Computed values

Within r²SCAN, Ba2Li (space group I4/mcm) is found to have a ρλ product along [001] of 26.32 10⁻¹⁶ Ω m².